First-principles data

According to B3LYP-D4/C-PCM with 12 explicit outer waters, [Ru(C2H3N3)(H2O)5]2+ in water (octahedral, singlet, ligand bound by 1 ring N, protonated at ring N; ligand, in any protonation state: 1,2,4-triazole) has a mean bond length from Ru to the ligand's ring N of 2.027 Å, a mean bond length from Ru to water of 2.157 Å, a number of hydrogen bonds donated to the outer waters of 11 and a number of hydrogen bonds accepted from the outer waters of 6.